AlBNAs [P-6m2]; LDA; frequency of the lowest Γ-point optical mode (negative values denote imaginary frequencies) 47.03 cm-1
PtO2 (platinum oxide), freestanding sheet, +1.6% in-plane biaxial strain; LDA; frequency of the lowest Γ-point optical mode (negative values denote imaginary frequencies) 494.4 cm-1
MgCdSe2 [I-42d]; PBEsol; frequency of the lowest Γ-point optical mode (negative values denote imaginary frequencies) 49.00 cm-1; average ε∞ 5.894; mean long-wavelength refractive index 2.428
tetragonal BaCu2S2, uniaxial strain ∥ [100]: +2%, transverse dimensions constant; PET-MAD-S 1.6 (machine-learned potential); frequency of the lowest Γ-point optical mode (negative values denote imaginary frequencies) 65.64 cm-1
GaAlPBi [Pmm2]; r2SCAN+rVV10; frequency of the lowest Γ-point optical mode (negative values denote imaginary frequencies) 51.49 cm-1
CuGaTi2O6 [R3]; SevenNet-0 (machine-learned potential); frequency of the lowest Γ-point optical mode (negative values denote imaginary frequencies) 80.25 cm-1
AuCu3-type ThSn3; PET-MAD-S 1.6 (machine-learned potential); frequency of the lowest Γ-point optical mode (negative values denote imaginary frequencies) 64.63 cm-1
Ag2H6SeSO10 [P1]; r2SCAN; frequency of the lowest Γ-point optical mode (negative values denote imaginary frequencies) 38.51 cm-1; average ε∞ 2.676; mean long-wavelength refractive index 1.636
IrSn2 intermetallic [Fm-3m], at p = 4 GPa; PBEsol; frequency of the lowest Γ-point optical mode (negative values denote imaginary frequencies) 156.9 cm-1
Zr4CAs4 [I4/mmm], -3.6% equibiaxial strain in (001); PBE; frequency of the lowest Γ-point optical mode (negative values denote imaginary frequencies) -74.21 cm-1
Ru2B3 [P63/mmc], +1% biaxial strain in the (0001) plane; PBEsol; frequency of the lowest Γ-point optical mode (negative values denote imaginary frequencies) 121.8 cm-1
trigonal Te; r2SCAN+D3(BJ); frequency of the lowest Γ-point optical mode (negative values denote imaginary frequencies) 89.10 cm-1
ZnO (zinc oxide) [F-43m], +2% (111) biaxial strain, out-of-plane dimension fixed; Tersoff (force field); frequency of the lowest Γ-point optical mode (negative values denote imaginary frequencies) 625.9 cm-1
KNbO3 [P4mm], -1.5% uniaxial strain along [110]; PBEsol; frequency of the lowest Γ-point optical mode (negative values denote imaginary frequencies) -75.07 cm-1; average ε∞ 5.692; mean long-wavelength refractive index 2.386 [measured: unstrained KNbO3 (Amm2): electronic permittivity 4.5 (single crystal, at 1060 nm, square of refractive index at 1.06 um), refractive index 2.3]
In2AgCu intermetallic [P-6m2]; PET-OMat-S (machine-learned potential); frequency of the lowest Γ-point optical mode (negative values denote imaginary frequencies) 44.79 cm-1
CoPdNi6 intermetallic [P4/mmm]; EAM (force field); frequency of the lowest Γ-point optical mode (negative values denote imaginary frequencies) 128.3 cm-1
MoSe2 (molybdenum selenide), freestanding sheet; r2SCAN; frequency of the lowest Γ-point optical mode (negative values denote imaginary frequencies) 166.7 cm-1
Al2PSb [R3m], +0.5% equibiaxial strain in (0001); PBE; frequency of the lowest Γ-point optical mode (negative values denote imaginary frequencies) 75.14 cm-1
As2Se3 [C2/m]; revPBE+D3(BJ); frequency of the lowest Γ-point optical mode (negative values denote imaginary frequencies) 61.96 cm-1
PbSnAs2 (lead tin arsenide) [R3m]; PET-OMat-S+D3(BJ) (machine-learned potential); frequency of the lowest Γ-point optical mode (negative values denote imaginary frequencies) 22.55 cm-1
Cd3SSeTe [P3m1]; Stillinger-Weber (force field); frequency of the lowest Γ-point optical mode (negative values denote imaginary frequencies) 54.06 cm-1
MoWO6 (molybdenum tungsten oxide) [P4/mmm], +1.5% (001) biaxial strain, out-of-plane dimension fixed; PET-OMat-S (machine-learned potential); frequency of the lowest Γ-point optical mode (negative values denote imaginary frequencies) -345.6 cm-1
Pb3ZrHf2O9 (lead zirconium hafnium oxide) [P4/mmm]; SevenNet-0 (machine-learned potential); frequency of the lowest Γ-point optical mode (negative values denote imaginary frequencies) -124.8 cm-1
Bi2Te3, sheet; PW91; frequency of the lowest Γ-point optical mode (negative values denote imaginary frequencies) 36.75 cm-1